compound & symmetry & case & method & remark & result \\
\hline
gaseous SeMe(NiPr2) & - & name: (diisopropylamido)(methyl)selenium & binary-encounter-Bethe (BEB) theory on G0W0 levels//ωB97X-D3(BJ) & not checked against measurements & total ionization cross section at an incident electron energy of 70 eV 28.4 Å²; total ionization cross section at an incident electron energy of 100 eV 27.2 Å²; total ionization cross section at an incident electron energy of 200 eV 21.1 Å²; total ionization cross section at an incident electron energy of 500 eV 12.2 Å²; total ionization cross section at an incident electron energy of 1000 eV 7.33 Å² \\
reaction Rh(hfac)(CO)2* → Rh(hfac)(CO)* + CO* on Rh(111) precovered with 5.7 NH per nm² & - & 1.57 nm² cell, hfac: hexafluoroacetylacetonate & harmonic transition-state theory on r2SCAN+rVV10//rev-vdW-DF2 & the same calculation in rev-vdW-DF2 missed its lab check on clean surfaces' barriers; the slab's lower magnetic state isn't used; may be too fast, as any rise to the separated fragments isn't counted & log₁₀ of the forward rate constant k$_{f}$ (s⁻¹) at 200 °C 9.5; log₁₀ of the forward rate constant k$_{f}$ (s⁻¹) at 300 °C 10.1; log₁₀ of the forward rate constant k$_{f}$ (s⁻¹) at 400 °C 10.6; log10 of the reactive sticking coefficient at 300 °C, neglecting site blocking by the layer 0.0 \\
HCOOH* dissociation to HCOO* and H* on the Ru(0001) surface at a Cp precoverage of 1.9 nm⁻² & - & lateral cell area: 1.59 nm² & harmonic transition-state theory on r2SCAN+rVV10//rev-vdW-DF2 & the same calculation in rev-vdW-DF2 missed its lab check on clean surfaces' barriers & log₁₀ of the forward rate constant k$_{f}$ (s⁻¹) at 200 °C 13.0; log₁₀ of the forward rate constant k$_{f}$ (s⁻¹) at 300 °C 13.1; log₁₀ of the forward rate constant k$_{f}$ (s⁻¹) at 400 °C 13.1; log10 of the reverse rate constant in s⁻¹ at 300 °C, per site at unit coverages -0.7 \\
cobalt interstitial in amorphous ZnSnO$_{3}$ & - & q = +2, midgap Fermi level, mean over the most stable site in each supercell & DFT (r2SCAN) & not checked against measurements; a learned potential made the glass; charge or spin leaves the guest in some cells & solution energy relative to bulk Co -1.68 eV; solution energy relative to an isolated Co atom -6.30 eV \\
Cl-covered Si(111) at 5.2 Cl atoms/nm², starting from the clean (2×2) reconstruction with adatoms and rest atoms & - & reaction Cl(g) → Cl(surface), A = 1.53 nm² per surface cell & rev-vdW-DF2//r2SCAN+rVV10 & r2SCAN+rVV10 missed its lab check on metals; a rebuilt layer, which a real surface needn't reach & average ΔE of reaction over the coverage range from zero to the present coverage -3.95 eV \\
indium monoarsenide (InAs) & - & substitutional lead on the indium site, +1 charge state, 1 × 10²⁰ defects per cm³, excluding phonon scattering by free carriers & HSE06 (partly with r2SCAN force constants) + T-matrix and Boltzmann transport & the same calculation in r2SCAN missed its lab check on dopants that give free carriers; the defect's scattering is probably a little low & reduction in lattice thermal conductivity at 300 K 31 %; 300 K thermal resistivity rise due to defects 17 m K/kW \\
aluminium nitride (AlN) & - & complex formed by substitutional carbon on the nitrogen site and substitutional oxygen on the nitrogen site, charge -1, spin 1/2, about Cs symmetry, nucleus: Al with 4 N at 1.87 to 1.90 Å, 3.13 Å from the atom with the most spin, mean of 2 alike & DD-PBE0 on HSE06 geometries & this charge is never the stable one & ²⁷Al quadrupolar coupling constant 1.93 MHz; Voronoi atomic spin population ρ 0.010 electrons \\
low-cristobalite SiO$_{2}$ (101) facet terminated by single silanols at 4.9/nm² & - & O atom (in C10H28GeO2SbSi2; bonded to C and Ge; accepting an H bond from O; one of 2 alike) of the adsorbed product of the step O-Ge(OEt)3* + Sb(SiMe3)3 → O-Ge(OEt)2(Sb(SiMe3)2)* + SiMe3(OEt) (earlier: Ge(OEt)4 binds at O-H and loses OEt as EtOH), adsorption density 0.61 nm⁻² & PBEsol ΔSCF on r2SCAN+rVV10 geometries & not checked against measurements; the product may have lower forms; less sure, as electrons probably drifted into a level that the hole pulls down & core-level O 1s binding-energy shift (relative to O bonded to C and Ge in gaseous Ge(OEt)4) 0.12 eV \\
aqueous cleavage of the Si-O bond of Si(OPO(OH)2)(OSiH3)2-OSiH3 (a cluster model of SiO2) by water (helped by H3PO4) & - & 3 added explicit waters, c(etchant) = 1 mol/L, along the associative path & ωB97M-V/SMD//B3LYP-D4 & this method missed its lab check & Gibbs free energy change from the separated reactants to the product complex at 25 °C 10.6 kJ mol⁻¹ \\
amorphous ternary oxide containing indium and zinc in a mole ratio of 2 to 1 & - & Zn atom (bonded to 4 O at 1.89 to 2.10 Å), non-defective cell, melt-quench realization 6 & LAK on r2SCAN geometries & such values missed their lab check; a learned potential made the glass & zinc-67 quadrupolar coupling C_Q -26.6 MHz \\
gaseous BCl(NMe2) & - & name: chloro(dimethylamido)boron & G0W0@ωB97X-D3(BJ)//ωB97X-D3(BJ) & not checked against measurements & binding energy of occupied level 13, counted from the highest, with levels of like energy grouped 21.7 eV; binding energy of occupied level 14, counted from the highest, with levels of like energy grouped 23.6 eV; binding energy of occupied level 15, counted from the highest, with levels of like energy grouped 25.3 eV; binding energy of occupied level 16, counted from the highest, with levels of like energy grouped 28.7 eV \\
Re substituting for Ta in amorphous Ta$_{75}$Si$_{25}$ & - & mean value over the sites sampled & DFT (r2SCAN) & not checked against measurements; a learned potential made the glass; sites were chosen for an easy hop of the host's atom & binding energy to a neighboring Ta vacancy (positive = attractive) -0.08 eV; migration barrier into a neighboring Ta vacancy 1.44 eV; vacancy-hop activation energy relative to Ta self-diffusion (migration barrier difference minus binding energy) 1.03 eV \\
bare Pt(111) & - & In atom (in CH3In; bonded to C, and to 3 Pt of the surface) of reacted InMe3 (split into CH3In (on Pt) and 2 × CH3 (on Pt)), coverage 0.94 per nm² & PBEsol ΔSCF on r2SCAN+rVV10 geometries & not checked against measurements; other products may be lower & work-function-corrected In 3d5/2 core-level shift relative to In bonded to 3 C in gaseous InMe3 (adsorbate-free surface Φ added) -0.79 eV \\
TiSi & Pnma & dissolved Ga, rich limits set by the pure elements or spontaneous vacancies, ignoring other compounds & PBEsol on r2SCAN geometries & the same calculation in r2SCAN missed its lab check & equilibrium activation energy for diffusion by the Si vacancy mechanism, relative to its most stable site (Ti-rich limit) 4.20 eV; equilibrium activation energy Q for diffusion via Si vacancies in the Si-rich limit, measured from its lowest-energy site 5.91 eV \\
amorphous In-Ga-Zn oxide (In:Ga:Zn = 1:1:4) & - & Zn atom (bonded to 4 O; 1.94 Å from the defect) at an O vacancy (charge +2; the missing O was bonded to 1 In and 2 Zn; nearest metals Zn at 1.9 Å, Zn at 2.2 Å, Zn at 2.6 Å, In at 3.0 Å and In at 3.4 Å) & HSE06 on r2SCAN geometries & such values missed their lab check; a learned potential made the glass & zinc-67 quadrupolar coupling C_Q 44.7 MHz \\
hydroxylated rutile SnO$_{2}$(110) with 4.7 terminal OH and 4.7 bridging OH per nm² & - & reaction O-SnMe3* + H2O → O-SnMe2(OH)* + CH4 (co-reactant's ligand exchange; following O-H* + SnMe4 → O-SnMe3* + CH4; the grafted Sn is bonded to one O of the surface), lateral cell area of 1.29 nm² & transition-state theory on ωB97M-V//r2SCAN+rVV10 & r2SCAN+rVV10 missed its lab check on barriers; other bonds change too; sensitive to the slab's thickness & log10 of the surface reaction rate constant in s⁻¹, starting from the adsorbed state, at 300 °C -2.0; log10 of the surface reaction rate constant in s⁻¹, starting from the adsorbed state, at 400 °C 0.0 \\
layered hexagonal (held flat) AlN with Ga on 16.7% of the cation sites and La on 16.7% of the cation sites & - & stress-free, one quasi-random Al32Ga8La8N48 cell & r2SCAN+rVV10 & not checked against measurements & energy difference from the wurtzite phase, E − E$_{wurtzite}$ 343.1 meV per formula unit \\
reaction Al(acac)(CH3)* → Al(CH3)* + acac* on Al/Cu-terminated η2-CuAl(001) (axes b < c < a) & - & acac: acetylacetonate & harmonic transition-state theory on RPBE//rev-vdW-DF2 & - & log₁₀ of the forward rate constant k$_{f}$ (s⁻¹) at 200 °C 1.3; log₁₀ of the forward rate constant k$_{f}$ (s⁻¹) at 300 °C 3.8; log₁₀ of the forward rate constant k$_{f}$ (s⁻¹) at 400 °C 5.5; log10 of the reverse rate constant in s⁻¹ at 300 °C, per site at unit coverages 6.9 \\
the aqueous cleavage of the Mo-O bond of MoO2(OH)-OMoO2OH (a cluster model of MoO3) by HF2⁻ & - & 4 further explicit waters, etchant at 1 mol/L, a path on which the metal first binds the new group & ωB97M-V/SMD//B3LYP-D4 & this method missed its lab check; includes the metal's uptake of water; the metal may hold too few waters; forms with a further bridge, which can be much lower, were left out & electronic energy of INT3 with respect to the isolated reactants, target bond still intact and a new group other than water coordinated to the metal -120.8 kJ mol⁻¹; electronic energy ΔE of transition state 4 (Mo–O bond rupture) referenced to the free reactants -98.3 kJ mol⁻¹; relative electronic energy of the product complex (separated reactants set to zero) -121.5 kJ mol⁻¹ \\
model-3 Si dangling bond (back-bonds: 2 Si, 1 O) near SiO$_{2}$ on Si(001) & - & 0.7 Å into the Si from interface 2, total charge -1, reaction: Si-H + H in a bond of the channel → bare Si + H2 & hybrid DFT (HSE06) & one path at one site in one model; the bonds that change differ from those named; more than one step, with one saddle converged; this method missed its lab check & ΔE‡ (forward) 1.06 eV \\
polar orthorhombic (Pca21) Hf$_{0.75}$Zr$_{0.25}$O$_{2}$ with Ba on 6.25% of the cation sites and compensating vacancies on 3.12% of the O sites & - & zero pressure, single Hf$_{23}$Zr$_{7}$Ba$_{2}$O$_{62}$ SQS realization, lowest switching path found with all atoms free to move independently, 32 f.u. & DFT (LDA) & not checked against measurements & switching barrier E$_{b}$ 22.2 meV per formula unit \\
cadmium(II) selenide (CdSe) & P6$_{3}$mc & Na replacing Cd at the I$_{2}$ fault, (0001) plane,, defect charge of -1 & r2SCAN (VASP) & - & Bader charge of Na at the site nearest the fault plane 0.8 e; d$_{min}$(Na–Se) at the site closest to the fault plane 2.746 Å; off-site shift Δr(Na) at the site closest to the fault 0.02 Å; Bader charge on Na in the bulk-like region far from the fault 0.8 e; shortest Na–Se bond length far from the fault 2.750 Å; Na off-site displacement (far from the fault plane) 0.03 Å \\
amorphous In-Zn oxide (In:Zn = 1:5) & - & O atom (neighbours Zn at 1.90 Å (which has 4 O), Zn at 1.93 Å (4 O), Zn at 1.95 Å (4 O), Zn at 1.97 Å (4 O)), defect-free, quenched sample 5, 1 eV broadening, energy scale calibrated to ZnO's measured peak & r2SCAN with a full core hole & not checked against measurements; a learned potential made the glass & O K-edge absorption cross section at the 1st of 3 peaks 1.00 Mb; O K-edge XANES peak height (absolute cross section, 2nd of 3 peaks) 0.49 Mb; O K-edge absorption cross section at the 3rd of 3 peaks 0.52 Mb \\
baddeleyite-type hafnium dioxide & - & complex formed by substitutional silicon on the hafnium site and an oxygen vacancy, at the O site with 3 Hf neighbors (average distance 2.08 Å), spin moment 0 μB in the 0 charge state and 1 μB in the -1 charge state & DD-r2SCAN & one vibration describes it poorly; the carrier changes its orbital on the way; the host also self-traps holes; such barriers missed their lab check, and real ones can be far lower & Marcus-theory energy barrier to hole capture, initial charge -1 2.23 eV \\
non-crystalline In–Ga–Zn oxide with [In]:[Ga]:[Zn] = 4:1:1 & - & O atom (bonded to 4 In; 2.99 Å from the defect) at an O vacancy with one H 3.5 Å away (charge -1; as H on metal; the missing O was bonded to 2 In and 1 Ga; the metals nearest to the vacant site are In at 1.7 Å, In at 1.8 Å, In at 2.1 Å, In at 3.0 Å and In at 3.6 Å) & HSE06 on r2SCAN geometries & such values missed their lab check; a learned potential made the glass; it may ionize in a larger cell; metals trap two of the electrons, and in HSE06 such forms are almost never as stable as charge +1 & nuclear quadrupole coupling constant C_Q of ¹⁷O 2.19 MHz \\
non-crystalline In–Ga–Zn oxide with [In]:[Ga]:[Zn] = 3:2:1 & - & O atom (bonded to 1 In and 2 Ga; to 2 In and 2 Ga without the defect; 2.42 Å from the defect) at an O vacancy holding two H (charge 0; as two H on metals; the missing O was bonded to 3 In and 1 Ga; nearest metals In at 2.1 Å, Ga at 2.2 Å, In at 2.4 Å, In at 2.4 Å and Ga at 3.7 Å) & DFT (r2SCAN) & not checked against measurements; a learned potential made the glass; with the core hole its sign may differ & initial-state O 1s core-level shift (CLS) from the mean O binding energy in the defect-free film 0.18 eV; ΔE$_{B}$(O 1s, initial state) with respect to the same site in the defect-free cell -0.15 eV \\
gas-phase dissociative electron attachment e⁻ + GaMe2(iPr-amd) → GaMe(iPr-amd) + CH3⁻ & - & iPr-amd: N,N'-diisopropylacetamidinato & B2GP-PLYP-D3(BJ)//ωB97X-D3(BJ) & not checked against measurements & minimum energy thermochemically required for the reaction at 0 K 3.35 eV \\
Pb-substituted SiGe (F-43m, 1.56% Pb occupancy on the Si site, 3.7×10²⁰ cm⁻³) & - & long-range-ordered alloy, regularly spaced neutral dopants, constrained to the pristine r2SCAN cell, no SO coupling & TASK on r2SCAN geometries & not checked against measurements & theoretical undoped host band gap 1.105 eV; theoretical bandgap from the top of the filled bands to the bottom of the empty bands in the doped cell, on the sampled k-mesh 1.065 eV \\
bare W(110) & - & surface W atom (bonded to 10 W, and to C of the adsorbate; level with the adsorbate-free surface's top heavy atom; one of 3 alike) beside the adsorbed product of the step AlMe* → Al* + Me* (earlier: AlMe3 monomer dissociates at its bond to Me, then the fragment gives Me to the face), coverage 0.88 per nm² & r2SCAN+rVV10 & the product may have lower forms & minimum W–W bond length 2.68 Å; largest bonded W–W distance 3.18 Å; tungsten–carbon bond distance to the adsorbate 2.27 Å \\
bixbyite indium sesquioxide & Ia$\bar{3}$ & substitutional carbon on the oxygen site, N↑ − N↓ equivalent to 1 μB at q = +5 and 0 μB at q = +4, higher-lying local minimum at q = +4 & HISS & it has rearranged away from the named sites; one charge is never the lowest (negative U); the same atoms are lower as another defect; an unsure charge correction; this method missed its lab check & ε(4+/5+) − E$_{v}$ 2.06 eV; E$_{c}$ − ε(4+/5+) 1.49 eV \\
hafnium zirconate (HfZrO$_{4}$) & Pc & complex formed by substitutional fluorine on the oxygen site and substitutional magnesium on the hafnium site, polar orthorhombic phase, Hf and Zr in alternate (001) planes, charge 0, spin 1/2, on the O site with 1 Hf and 2 Zr at a mean 2.11 Å, about C1 symmetry, nucleus: O with 2 Zr at 2.05 to 2.15 Å and 1 Hf at 2.13 Å, 2.78 Å from the atom with the most spin & hybrid DFT (HSE06) & this charge is never the stable one & smallest-magnitude principal value of the ¹⁷O hyperfine tensor -1.32 MHz; principal component of A(¹⁷O) with the second-largest magnitude -1.41 MHz; principal component of A(¹⁷O) with the largest absolute value -13.3 MHz; core-polarization contribution to the ¹⁷O isotropic hyperfine coupling constant 3.07 MHz \\
Ge(100)-(2×1), with one Br on each dimer atom & - & etch step (*Ge)2(*GeBr)GeBr + HF(g) → (*Ge)2(*GeBr)GeF + HBr(g) (HF replacing Br), 1.28 nm² cell & r2SCAN+rVV10 & - & change in zero-point energy from the adsorbed reactant to the transition state -0.12 eV; ΔE$_{ZPE}$ of the transition state vs. separated reactants -0.06 eV; ZPE correction to E$_{ads}$ (before reaction) 0.05 eV; vibrational zero-point energy of the separated products relative to that of the separated reactants -0.05 eV \\